{"compound": "GeSi₁₀Sn₅", "space_group": "No. 3", "method": "mBJ", "direction-averaged hole mass mh (harmonic mean) [m₀]": 0.189}
{"compound": "double perovskite AgCl₆Rb₂Sb", "system": "(111) biaxial strain, ε = -2.4%", "method": "r²SCAN+D3(BJ)", "direction-averaged hole mass mh (harmonic mean) [m₀]": 0.373}
{"compound": "phenacite-type germanium(IV) nitride", "method": "DFT (PBE)", "remark": "doubtful", "direction-averaged hole mass mh (harmonic mean) [m₀]": 6.972}
{"compound": "Ba₄O₁₅PbSn₅", "space_group": "No. 123", "method": "DFT (PBE)", "remark": "doubtful", "direction-averaged hole mass mh (harmonic mean) [m₀]": 1.694}
{"compound": "Al₂SSe₃Tl₂", "space_group": "No. 156", "system": "-2.4% uniaxial deformation along [11̄00], cell otherwise fixed", "method": "PBEsol+D3", "direction-averaged hole mass mh (harmonic mean) [m₀]": 0.375}
{"compound": "In4GaAlN6", "space_group": "P3m1", "system": "+2% uniaxial strain along [11-20]", "method": "DFT (PBE)", "direction-averaged hole mass mh (harmonic mean) [m₀]": 0.163}
{"compound": "sodium lutetium sulfide (NaLuS₂)", "space_group": "No. 166", "system": "+2.4% shear deformation between [11̄00] and [112̄0]", "method": "PBEsol+D3", "direction-averaged hole mass mh (harmonic mean) [m₀]": 0.510, "energy relative to the unstrained structure [meV per atom]": 1.563, "σ_shear [GPa]": 1.153}
{"compound": "Li₂O₆TeZr", "space_group": "No. 146", "system": "(0001) plane strained biaxially by +1.6%, remaining dimensions unchanged", "method": "r²SCAN+D3(BJ)-ATM+SOC", "direction-averaged hole mass mh (harmonic mean) [m₀]": 2.616, "energy relative to the unstrained structure [meV per atom]": 4.973, "avg. in-plane stress (+ = tension) [GPa]": 4.513}
{"compound": "KCdF3", "space_group": "Pm-3m", "system": "on the lattice of KZnF3", "method": "DFT (PBE)", "remark": "doubtful", "direction-averaged hole mass mh (harmonic mean) [m₀]": 0.863}
{"compound": "GeHfO₇Y₂", "space_group": "No. 8", "system": "external pressure of 10 GPa", "method": "r2SCAN meta-GGA", "remark": "doubtful", "direction-averaged hole mass mh (harmonic mean) [m₀]": 4.965}
{"compound": "GaInN₂", "space_group": "No. 115", "method": "DFT (PBE)", "remark": "doubtful: the gap is so narrow that the bands may be inverted", "direction-averaged hole mass mh (harmonic mean) [m₀]": 0.083}
{"compound": "GaIn₄P₅", "space_group": "No. 44", "system": "+3% uniaxial deformation along [001], cell otherwise fixed", "method": "DFT (PBE)", "remark": "doubtful: the gap is so narrow that the bands may be inverted", "direction-averaged hole mass mh (harmonic mean) [m₀]": 0.063}
{"compound": "HfI₈Ti", "space_group": "No. 3", "system": "-1% strain applied along the [100] axis", "method": "DFT (PBE)", "direction-averaged hole mass mh (harmonic mean) [m₀]": 0.580}
{"compound": "KLaO₆Ti₂", "space_group": "No. 123", "method": "DFT-LDA", "remark": "doubtful", "direction-averaged hole mass mh (harmonic mean) [m₀]": 1.164}
{"compound": "AlN₃ScY", "space_group": "No. 8", "method": "DFT (PBEsol)", "direction-averaged hole mass mh (harmonic mean) [m₀]": 0.402}
{"compound": "sodium lanthanum oxide (NaLaO₂)", "space_group": "No. 166", "method": "MS2", "direction-averaged hole mass mh (harmonic mean) [m₀]": 1.187}